Simulation summary

Ba4LuPt3O12 (space group C2/m) was studied in DFT-HSE06, where its calculated single-spin-channel band gap equals 3.87 eV.